{"compound": "rock-salt zinc sulfide", "space_group": "Fm-3m, no. 225", "method": "DFT (r2SCAN)", "unit-cell parameter a [Å]": 5.062, "crystallographic density D_x [g/cm³]": 4.990, "mean nearest-neighbor separation [Å]": 2.531, "Zn–neighbour distance averaged over the 6 closest atoms [Å]": 2.531, "expt.": "ZnS (α, P63mc): density = 4.087 g/cm³"}